Computed values

## Mn2PtIn3 (P4/mmm)
SOGGA results
volume: 16.5 Å³ per atom

## WMoS3Se, nanosheet
WC results
electron effective mass: 0.40 electron masses